## monoclinic hafnium oxide, complex formed by fluorine at the oxygen position and sulfur at the oxygen position (FO–SO), charge 0, spin 1/2, on the O site with 3 Hf at a mean 2.08 Å and the O site with 3 Hf at a mean 2.08 Å, about C1 symmetry, nucleus: Hf with 7 O at 2.05 to 2.27 Å, 3.49 Å from the atom with the most spin
DD-PBE0 on HSE06 geometries results
remark: hardly checked against measurements for such a metal; this charge is never the stable one; the orbital term is left out, and may be large; the isotropic part lacks core polarization
isotropic ¹⁷⁷Hf hyperfine coupling a: 9.94 MHz
axial ¹⁷⁷Hf hyperfine coupling b (A∥ = a + 2b): -0.38 MHz

## HfZrO₄ (HZO) [Pc], complex formed by yttrium at the hafnium position and yttrium at the zirconium position (YHf–YZr), polar orthorhombic phase, Hf and Zr in alternate (001) planes, charge -1, spin 1/2, about C1 symmetry, nucleus: Hf with 7 O at 2.05 to 2.21 Å, 2.16 Å from the atom with the most spin
PBEsol on HSE06 geometries results
remark: this charge is never the stable one; the isotropic part lacks core polarization
isotropic ¹⁷⁷Hf hyperfine coupling a: -15.3 MHz
axial ¹⁷⁷Hf hyperfine coupling b (A∥ = a + 2b): 0.45 MHz